We ran rev-vdW-DF2 on N2O(ads) → N2(ads) + O(ads) on acetylacetonate-covered Mo(110) (2.3 ligands/nm²) (1.75 nm² cell, acac: acetylacetonate) (remark: the layer has a lower arrangement that the search missed; the layer rearranges into a higher form than its reference, and a lower one may exist) and found that its N-O distance in the transition state (breaking bond) is 1.66 Å, its magnitude of the transition state's imaginary frequency (rigid slab) is 340 cm-1, its net Bader charge on the adsorbate in the transition state is -1.70 e and its zero-point correction to the forward barrier is -0.03 eV.